Computed values

According to scalar-relativistic r2SCAN, the Mn + Rh system (two neutral atoms in free space) (lowest electronic state found) has an energy of the HOMO with the atoms 0.6 Å apart of -3.65 eV, an energy of the HOMO with the atoms 0.7 Å apart of -4.19 eV, an energy of the HOMO with the atoms 0.8 Å apart of -4.28 eV, an energy of the HOMO with the atoms 0.9 Å apart of -4.39 eV, an energy of the HOMO with the atoms 1 Å apart of -3.47 eV and an energy of the HOMO with the atoms 1.1 Å apart of -3.58 eV.

According to scalar-relativistic r2SCAN, the Rh + Hg system (two neutral atoms in free space) (lowest electronic state found) has an energy of the HOMO with the atoms 2.6 Å apart of -4.44 eV.

At the scalar-relativistic r2SCAN level, the Ca + Br system (two neutral atoms in free space) (lowest electronic state found) shows an energy of the HOMO with the atoms 0.6 Å apart of -4.37 eV, an energy of the HOMO with the atoms 0.7 Å apart of -4.50 eV, an energy of the HOMO with the atoms 0.8 Å apart of -2.97 eV, an energy of the HOMO with the atoms 0.9 Å apart of -1.89 eV, an energy of the HOMO with the atoms 1 Å apart of -3.09 eV and an energy of the HOMO with the atoms 1.1 Å apart of -2.51 eV.

According to scalar-relativistic r2SCAN, the Zn + Tl system (two neutral atoms in free space) (lowest electronic state found) has an energy of the HOMO with the atoms 2.4 Å apart of -3.49 eV and an energy of the HOMO with the atoms 2.6 Å apart of -3.35 eV.

At the scalar-relativistic r2SCAN level, an isolated pair of neutral Mg and W atoms (lowest electronic state found) shows an energy of the HOMO with the atoms 1.2 Å apart of -3.43 eV, an energy of the HOMO with the atoms 1.3 Å apart of -3.69 eV, an energy of the HOMO with the atoms 1.4 Å apart of -3.89 eV, an energy of the HOMO with the atoms 1.5 Å apart of -3.82 eV, an energy of the HOMO with the atoms 1.6 Å apart of -3.76 eV and an energy of the HOMO with the atoms 1.8 Å apart of -3.91 eV.

According to scalar-relativistic r2SCAN, an isolated pair of neutral Mn and Pd atoms (lowest electronic state found) has an energy of the HOMO with the atoms 0.6 Å apart of -3.51 eV, an energy of the HOMO with the atoms 0.7 Å apart of -4.18 eV, an energy of the HOMO with the atoms 0.8 Å apart of -4.29 eV, an energy of the HOMO with the atoms 0.9 Å apart of -4.39 eV, an energy of the HOMO with the atoms 1 Å apart of -3.49 eV and an energy of the HOMO with the atoms 1.1 Å apart of -3.52 eV.

According to scalar-relativistic r2SCAN, an isolated pair of neutral B and Na atoms (lowest electronic state found) has an energy of the HOMO with the atoms 2 Å apart of -3.44 eV and an energy of the HOMO with the atoms 2.2 Å apart of -3.25 eV.

According to scalar-relativistic r2SCAN, the Li + Os system (two neutral atoms in free space) (lowest electronic state found) has an energy of the HOMO with the atoms 1.5 Å apart of -4.95 eV, an energy of the HOMO with the atoms 1.6 Å apart of -4.87 eV, an energy of the HOMO with the atoms 1.8 Å apart of -4.69 eV and an energy of the HOMO with the atoms 2 Å apart of -4.14 eV.

At the scalar-relativistic r2SCAN level, the Be + Fe system (two neutral atoms in free space) (lowest electronic state found) shows an energy of the HOMO with the atoms 0.1 Å apart of -5.34 eV, an energy of the HOMO with the atoms 0.125 Å apart of -5.38 eV, an energy of the HOMO with the atoms 0.15 Å apart of -5.42 eV, an energy of the HOMO with the atoms 0.2 Å apart of -5.48 eV, an energy of the HOMO with the atoms 0.25 Å apart of -5.54 eV and an energy of the HOMO with the atoms 0.3 Å apart of -4.96 eV.

According to scalar-relativistic r2SCAN, the O + Lu system (two neutral atoms in free space) (lowest electronic state found) has an energy of the HOMO with the atoms 1.1 Å apart of -3.36 eV, an energy of the HOMO with the atoms 1.2 Å apart of -3.49 eV, an energy of the HOMO with the atoms 1.3 Å apart of -3.68 eV, an energy of the HOMO with the atoms 1.4 Å apart of -3.87 eV and an energy of the HOMO with the atoms 1.5 Å apart of -4.07 eV.

At the scalar-relativistic r2SCAN level, the B + W system (two neutral atoms in free space) (lowest electronic state found) shows an energy of the HOMO with the atoms 1.6 Å apart of -5.10 eV and an energy of the HOMO with the atoms 1.8 Å apart of -5.14 eV.

According to scalar-relativistic r2SCAN, the Si + Ba system (two neutral atoms in free space) (lowest electronic state found) has an energy of the HOMO with the atoms 1.2 Å apart of -3.92 eV, an energy of the HOMO with the atoms 1.3 Å apart of -3.93 eV, an energy of the HOMO with the atoms 1.4 Å apart of -3.92 eV, an energy of the HOMO with the atoms 1.5 Å apart of -3.88 eV, an energy of the HOMO with the atoms 1.6 Å apart of -3.81 eV and an energy of the HOMO with the atoms 1.8 Å apart of -3.59 eV.

At the scalar-relativistic r2SCAN level, the Be + Pt system (two neutral atoms in free space) (lowest electronic state found) shows an energy of the HOMO with the atoms 1 Å apart of -4.24 eV, an energy of the HOMO with the atoms 1.1 Å apart of -5.24 eV, an energy of the HOMO with the atoms 1.2 Å apart of -6.08 eV, an energy of the HOMO with the atoms 1.3 Å apart of -5.97 eV, an energy of the HOMO with the atoms 1.4 Å apart of -5.69 eV and an energy of the HOMO with the atoms 1.5 Å apart of -5.46 eV.

According to scalar-relativistic r2SCAN, the Se + Zr system (two neutral atoms in free space) (lowest electronic state found) has an energy of the HOMO with the atoms 2.2 Å apart of -4.27 eV.

At the scalar-relativistic r2SCAN level, the Ge + Pb system (two neutral atoms in free space) (lowest electronic state found) shows an energy of the HOMO with the atoms 2.4 Å apart of -4.60 eV.

According to scalar-relativistic r2SCAN, the Cu + Ag system (two neutral atoms in free space) (lowest electronic state found) has an energy of the HOMO with the atoms 2.2 Å apart of -4.92 eV.

According to scalar-relativistic r2SCAN, the Br + Xe system (two neutral atoms in free space) (lowest electronic state found) has an energy of the HOMO with the atoms 0.3 Å apart of -4.20 eV, an energy of the HOMO with the atoms 0.35 Å apart of -2.65 eV, an energy of the HOMO with the atoms 0.4 Å apart of -3.21 eV, an energy of the HOMO with the atoms 0.45 Å apart of -2.71 eV, an energy of the HOMO with the atoms 0.5 Å apart of -3.82 eV and an energy of the HOMO with the atoms 0.6 Å apart of -2.59 eV.

According to scalar-relativistic r2SCAN, the Si + K system (two neutral atoms in free space) (lowest electronic state found) has an energy of the HOMO with the atoms 1.6 Å apart of -2.94 eV, an energy of the HOMO with the atoms 1.8 Å apart of -2.87 eV, an energy of the HOMO with the atoms 2 Å apart of -2.79 eV, an energy of the HOMO with the atoms 2.2 Å apart of -3.12 eV, an energy of the HOMO with the atoms 2.4 Å apart of -3.33 eV and an energy of the HOMO with the atoms 2.6 Å apart of -3.47 eV.

At the scalar-relativistic r2SCAN level, the Kr + Ir system (two neutral atoms in free space) (lowest electronic state found) shows an energy of the HOMO with the atoms 2.4 Å apart of -5.17 eV, an energy of the HOMO with the atoms 2.6 Å apart of -5.10 eV and an energy of the HOMO with the atoms 2.8 Å apart of -5.07 eV.

According to scalar-relativistic r2SCAN, the Xe + La system (two neutral atoms in free space) (lowest electronic state found) has an energy of the HOMO with the atoms 1.4 Å apart of -3.07 eV, an energy of the HOMO with the atoms 1.5 Å apart of -2.91 eV, an energy of the HOMO with the atoms 1.6 Å apart of -3.10 eV, an energy of the HOMO with the atoms 1.8 Å apart of -3.01 eV, an energy of the HOMO with the atoms 2 Å apart of -2.70 eV and an energy of the HOMO with the atoms 2.2 Å apart of -2.67 eV.

According to scalar-relativistic r2SCAN, the Y + Cs system (two neutral atoms in free space) (lowest electronic state found) has an energy of the HOMO with the atoms 0.8 Å apart of -3.28 eV, an energy of the HOMO with the atoms 0.9 Å apart of -3.27 eV, an energy of the HOMO with the atoms 1 Å apart of -3.15 eV, an energy of the HOMO with the atoms 1.1 Å apart of -3.23 eV, an energy of the HOMO with the atoms 1.2 Å apart of -3.55 eV and an energy of the HOMO with the atoms 1.3 Å apart of -3.37 eV.

According to scalar-relativistic r2SCAN, an isolated pair of neutral Ni and Ga atoms (lowest electronic state found) has an energy of the HOMO with the atoms 0.25 Å apart of -5.01 eV, an energy of the HOMO with the atoms 0.3 Å apart of -5.31 eV, an energy of the HOMO with the atoms 0.35 Å apart of -2.32 eV, an energy of the HOMO with the atoms 0.4 Å apart of -2.89 eV, an energy of the HOMO with the atoms 0.45 Å apart of -2.62 eV and an energy of the HOMO with the atoms 0.5 Å apart of -2.37 eV.

According to scalar-relativistic r2SCAN, an isolated pair of neutral Rb and Ba atoms (lowest electronic state found) has an energy of the HOMO with the atoms 0.35 Å apart of -3.57 eV, an energy of the HOMO with the atoms 0.4 Å apart of -3.93 eV, an energy of the HOMO with the atoms 0.45 Å apart of -3.44 eV, an energy of the HOMO with the atoms 0.5 Å apart of -3.96 eV, an energy of the HOMO with the atoms 0.6 Å apart of -4.21 eV and an energy of the HOMO with the atoms 0.7 Å apart of -2.79 eV.

At the scalar-relativistic r2SCAN level, the Fe + Re system (two neutral atoms in free space) (lowest electronic state found) shows an energy of the HOMO with the atoms 1.3 Å apart of -3.82 eV, an energy of the HOMO with the atoms 1.4 Å apart of -3.88 eV, an energy of the HOMO with the atoms 1.5 Å apart of -3.96 eV, an energy of the HOMO with the atoms 1.6 Å apart of -4.03 eV, an energy of the HOMO with the atoms 1.8 Å apart of -4.16 eV and an energy of the HOMO with the atoms 2 Å apart of -4.67 eV.

At the scalar-relativistic r2SCAN level, an isolated pair of neutral He and Na atoms (lowest electronic state found) shows an energy of the HOMO with the atoms 0.05 Å apart of -3.72 eV, an energy of the HOMO with the atoms 0.07 Å apart of -3.92 eV, an energy of the HOMO with the atoms 0.1 Å apart of -4.11 eV, an energy of the HOMO with the atoms 0.125 Å apart of -4.14 eV, an energy of the HOMO with the atoms 0.15 Å apart of -4.08 eV and an energy of the HOMO with the atoms 0.2 Å apart of -3.89 eV.

At the scalar-relativistic r2SCAN level, the W + Pb system (two neutral atoms in free space) (lowest electronic state found) shows an energy of the HOMO with the atoms 1.6 Å apart of -4.52 eV, an energy of the HOMO with the atoms 1.8 Å apart of -4.58 eV, an energy of the HOMO with the atoms 2 Å apart of -4.72 eV, an energy of the HOMO with the atoms 2.2 Å apart of -4.45 eV, an energy of the HOMO with the atoms 2.4 Å apart of -4.38 eV and an energy of the HOMO with the atoms 2.6 Å apart of -4.20 eV.

According to scalar-relativistic r2SCAN, an isolated pair of neutral Mo and Te atoms (lowest electronic state found) has an energy of the HOMO with the atoms 2.4 Å apart of -4.39 eV.

According to scalar-relativistic r2SCAN, the P + Ni system (two neutral atoms in free space) (lowest electronic state found) has an energy of the HOMO with the atoms 1.1 Å apart of -5.49 eV, an energy of the HOMO with the atoms 1.2 Å apart of -5.19 eV, an energy of the HOMO with the atoms 1.3 Å apart of -5.04 eV, an energy of the HOMO with the atoms 1.4 Å apart of -4.96 eV, an energy of the HOMO with the atoms 1.5 Å apart of -4.92 eV and an energy of the HOMO with the atoms 1.6 Å apart of -4.92 eV.

At the scalar-relativistic r2SCAN level, an isolated pair of neutral Mo and Au atoms (lowest electronic state found) shows an energy of the HOMO with the atoms 2.4 Å apart of -4.86 eV.

According to scalar-relativistic r2SCAN, the Ti + In system (two neutral atoms in free space) (lowest electronic state found) has an energy of the HOMO with the atoms 0.6 Å apart of -3.87 eV, an energy of the HOMO with the atoms 0.7 Å apart of -3.43 eV, an energy of the HOMO with the atoms 0.8 Å apart of -2.69 eV, an energy of the HOMO with the atoms 0.9 Å apart of -2.57 eV, an energy of the HOMO with the atoms 1 Å apart of -2.66 eV and an energy of the HOMO with the atoms 1.1 Å apart of -4.02 eV.

According to scalar-relativistic r2SCAN, the Mg + Mo system (two neutral atoms in free space) (lowest electronic state found) has an energy of the HOMO with the atoms 0.2 Å apart of -3.04 eV, an energy of the HOMO with the atoms 0.25 Å apart of -3.09 eV, an energy of the HOMO with the atoms 0.3 Å apart of -3.60 eV, an energy of the HOMO with the atoms 0.35 Å apart of -3.54 eV, an energy of the HOMO with the atoms 0.4 Å apart of -3.28 eV and an energy of the HOMO with the atoms 0.45 Å apart of -3.87 eV.

According to scalar-relativistic r2SCAN, the B + Pt system (two neutral atoms in free space) (lowest electronic state found) has an energy of the HOMO with the atoms 0.2 Å apart of -4.95 eV, an energy of the HOMO with the atoms 0.25 Å apart of -4.88 eV, an energy of the HOMO with the atoms 0.3 Å apart of -4.32 eV, an energy of the HOMO with the atoms 0.35 Å apart of -4.00 eV, an energy of the HOMO with the atoms 0.4 Å apart of -3.80 eV and an energy of the HOMO with the atoms 0.45 Å apart of -3.70 eV.